Formula, System, Theory, Remark, Potential energy over the perfect crystal's (at the trajectory's highest frame) [eV]
Sb2 Te3, "tellurium recoil atom, tetradymite, 6 × Sb coordination, 140-atom box at 0 K, r2SCAN+rVV10 equilibrium lattice, recoil about 3° off [10-10] and 36° off a bond, impact parameter 1.9 Å to the Sb atom 2.6 Å downstream, one 10.9 eV trajectory", HSE06 on r2SCAN geometries, not checked against measurements, 8.01
WSe2, "recoiling W atom, 2H polytype, bonded to 6 Se, 150-atom cell at 0 K, at r2SCAN+rVV10's lattice, kicked about 3° off the line of one of its bonds, towards that neighbour, 3° from pointing at a bonded neighbour, 131° from the c axis, on a line that passes 0.1 Å from the Se atom 2.5 Å ahead, one trajectory after a recoil of 17.2 eV", RPBE on r2SCAN geometries, not checked against measurements, 14.61